Calculated properties

Within LDA, a neutral missing O atom (2-fold site) in rhombohedral ZnSnGe₂O₆ in R3 (40 atoms/cell) is found to have a density of electronic states g(E) within roughly 0.4 eV on either side of the Fermi level of 0.011 states/eV per atom.
Cu substituting for Au in Au3Ag7Zn in P3 (1 in 9) was studied in LDA (remark: doubtful), where its density of electronic states g(E) within roughly 0.4 eV on either side of the Fermi level equals 0.247 states/eV per atom.
trigonal ordered Sr₀.₅Ca₀.₅AuSn in P3̄m1 was studied in r²SCAN (remark: doubtful), where its density of electronic states g(E) within roughly 0.4 eV on either side of the Fermi level equals 0.357 states/eV per atom.
Within r²SCAN, an O-on-N substitution in trigonal SnSc₃CN in P3̄m1 (substituted fraction x = 1/6) is found to have a density of electronic states g(E) within roughly 0.4 eV on either side of the Fermi level of 0.340 states/eV per atom.